First-principles data

WC predicts that ScGa₂Al₂N₅ (space group #1) (remark: doubtful: it includes the strain energy of another functional's geometry) has a ΔE vs. C2/m order of 11.86 meV/atom. r2SCAN+rVV10 predicts that YSc₂In₂N₅ (space group #2) (remark: doubtful: it includes the strain energy of another functional's geometry) has a ΔE vs. C2/m order of 9.138 meV/atom. PBE gives MgZnO2 (space group P4/mmm) (remark: doubtful: it includes the strain energy of another functional's geometry) a ΔE vs. C2/m order of 0.429 meV/atom. GFN1-xTB (tight binding) gives ordered PbSe₀.₅Te₀.₅ (space group #8) a ΔE vs. C2/m order of -1.263 meV/atom.